With a dielectric-dependent hybrid with spin–orbit coupling, we obtain for the Sr0.5Pb0.5Hf0.5Ti0.5O3/SrTiO3 heterojunction, pseudomorphic on SrTiO3(001) a hole barrier from the first layer into the second of 0.802 eV, a calculated first layer's gap of 3.354 eV and a calculated second layer's gap of 3.447 eV. With a dielectric-dependent hybrid with spin–orbit coupling, we obtain for the β-Al0.5In0.25Ga1.25O3/β-Ga0.75Al1.25O3 heterojunction, pseudomorphic on β-Ga2O3(010) (remark: this method failed a lab check: barrier for holes) a hole barrier from the first layer into the second of 0.152 eV. Calculations on the Pb0.5Sr0.5HfO3/PbSnO3 heterojunction, pseudomorphic on PbSnO3(001) with a dielectric-dependent hybrid with spin–orbit coupling yield a hole barrier from the first layer into the second of 0.257 eV, a calculated first layer's gap of 4.212 eV and a calculated second layer's gap of 3.003 eV. With a dielectric-dependent hybrid with spin–orbit coupling, we obtain for the LaSc0.75Ga0.25O3/Sr0.5Ba0.5HfO3 heterojunction, pseudomorphic on Sr0.5Ba0.5HfO3(001) a hole barrier from the first layer into the second of 0.470 eV, a calculated first layer's gap of 6.218 eV and a calculated second layer's gap of 6.000 eV. With HSE06 with spin–orbit coupling, we obtain for the ZnSe/Ga0.75In0.25As heterojunction, pseudomorphic on GaAs(110) a hole barrier from the first layer into the second of -1.100 eV, a calculated first layer's gap of 2.318 eV and a calculated second layer's gap of 0.976 eV. Calculations on β-Ga2O3/β-Al1.25Ga0.75O3 on β-Al0.25Ga1.75O3(010) with a dielectric-dependent hybrid with spin–orbit coupling (remark: this method failed a lab check: barrier for holes) yield a hole barrier from the first layer into the second of 0.044 eV. Calculations on the Zn0.5Cd0.25Mg0.25S0.25Se0.4375Te0.3125/InP heterojunction, pseudomorphic on InP(110) with HSE06 with spin–orbit coupling yield a hole barrier from the first layer into the second of -0.327 eV, a calculated first layer's gap of 1.964 eV and a calculated second layer's gap of 1.384 eV. Experimentally, the interface of GaAs with ZnSe has a valence band offset of 1 eV (GaAs's edge is the higher, approximate, Zn-rich growth conditions). Calculations on ZnSe/GaAs on GaAs(110) with HSE06 with spin–orbit coupling yield a hole barrier from the first layer into the second of -0.956 eV, a calculated first layer's gap of 2.318 eV and a calculated second layer's gap of 1.304 eV. Calculations on the LaSc0.25Al0.75O3/PbTiO3 heterojunction, pseudomorphic on PbTiO3(001) with a dielectric-dependent hybrid with spin–orbit coupling yield a hole barrier from the first layer into the second of -1.080 eV, a calculated first layer's gap of 6.045 eV and a calculated second layer's gap of 2.467 eV. With a dielectric-dependent hybrid with spin–orbit coupling, we obtain for the PbHfO3/LaIn0.75Sc0.25O3 heterojunction, pseudomorphic on PbHfO3(001) a hole barrier from the first layer into the second of 0.736 eV, a calculated first layer's gap of 3.484 eV and a calculated second layer's gap of 5.431 eV. Calculations on Al0.875Ga0.125P0.75Sb0.25/Ge on GaAs(110) with HSE06 with spin–orbit coupling yield a hole barrier from the first layer into the second of -0.983 eV, a calculated first layer's gap of 1.556 eV and a calculated second layer's gap of 0.711 eV. Calculations on the Zn0.5Hg0.5S/Al0.625In0.375P heterojunction, pseudomorphic on GaAs(110) with HSE06 with spin–orbit coupling yield a hole barrier from the first layer into the second of -0.315 eV, a calculated first layer's gap of 1.574 eV and a calculated second layer's gap of 2.192 eV. With a dielectric-dependent hybrid with spin–orbit coupling, we obtain for the PbHfO3/Sr0.5Pb0.5Hf0.5Sn0.5O3 heterojunction, pseudomorphic on PbHfO3(001) a hole barrier from the first layer into the second of 0.193 eV, a calculated first layer's gap of 3.484 eV and a calculated second layer's gap of 4.607 eV. With HSE06 with spin–orbit coupling, we obtain for the Ga0.3125Al0.6875N/Ga0.5Al0.5N heterojunction, pseudomorphic on GaN(0001) (remark: this method failed a lab check: barrier for holes) a hole barrier from the first layer into the second of -0.080 eV. Calculations on the Ga0.0625Al0.9375As/Ge0.96875Si0.03125 heterojunction, pseudomorphic on GaAs(110) with HSE06 with spin–orbit coupling yield a hole barrier from the first layer into the second of -1.195 eV, a calculated first layer's gap of 1.964 eV and a calculated second layer's gap of 0.720 eV. With HSE06 with spin–orbit coupling, we obtain for the CdSe/In0.75Ga0.25P0.375Sb0.625 heterojunction, pseudomorphic on GaSb(110) a hole barrier from the first layer into the second of -1.267 eV and a calculated first layer's gap of 1.389 eV. With a dielectric-dependent hybrid with spin–orbit coupling, we obtain for β-Al1.25In0.5Ga0.25O3/β-Al1.25Ga0.75O3 on β-Ga2O3(010) (remark: this method failed a lab check: barrier for holes) a hole barrier from the first layer into the second of -0.088 eV. Calculations on the β-Ga1.75In0.25O3/β-In0.25Al0.75GaO3 heterojunction, pseudomorphic on β-In0.25Al0.75GaO3(010) with a dielectric-dependent hybrid with spin–orbit coupling (remark: this method failed a lab check: barrier for holes) yield a hole barrier from the first layer into the second of -0.030 eV. With HSE06 with spin–orbit coupling, we obtain for the AlN/Ga0.6875Al0.3125N heterojunction, pseudomorphic on GaN(0001) (remark: this method failed a lab check: barrier for holes) a hole barrier from the first layer into the second of -0.276 eV. Calculations on SrZrO3/Ba0.5Pb0.5TiO3 on PrScO3(001) with a dielectric-dependent hybrid with spin–orbit coupling yield a hole barrier from the first layer into the second of -1.242 eV, a calculated first layer's gap of 5.876 eV and a calculated second layer's gap of 2.631 eV. Calculations on the In0.0625Al0.625Ga0.3125N/GaN heterojunction, pseudomorphic on GaN(0001) with HSE06 with spin–orbit coupling (remark: this method failed a lab check: barrier for holes) yield a hole barrier from the first layer into the second of -0.430 eV. With HSE06 with spin–orbit coupling, we obtain for the Cd0.125Zn0.875Se/Al0.625Ga0.375As0.5P0.5 heterojunction, pseudomorphic on GaAs(110) a hole barrier from the first layer into the second of -0.409 eV, a calculated first layer's gap of 2.143 eV and a calculated second layer's gap of 1.979 eV. With a dielectric-dependent hybrid with spin–orbit coupling, we obtain for β-Al0.25In0.5Ga1.25O3/β-In0.25Ga1.75O3 on β-Al0.25In0.5Ga1.25O3(−201) (remark: this method failed a lab check: barrier for holes) a hole barrier from the first layer into the second of 0.188 eV. With HSE06 with spin–orbit coupling, we obtain for Zn0.4375Mg0.5625S0.5625Se0.4375/AlAs0.9375Sb0.0625 on GaAs(110) a hole barrier from the first layer into the second of -1.569 eV, a calculated first layer's gap of 3.364 eV and a calculated second layer's gap of 1.765 eV.